compound; space group; method; effective electron mass mn* in the direction of lowest mass [m₀]; effective electron mass mn* in the direction of largest mass [m₀]; conduction-band density of states effective mass [m₀]; interband spacing to the next-higher band at the electron band edge [eV]; smallest splitting between the lowest and next conduction bands near the conduction band minimum [eV]; energy separation between the CBM and the opposite-spin conduction band edge [eV]
Cu2InBS4; I-4; a calculation of effective masses (r²SCAN on HSE06's structure, without spin-orbit coupling); 0.24; 0.26; 0.23; 0.85; 0.77; 0.00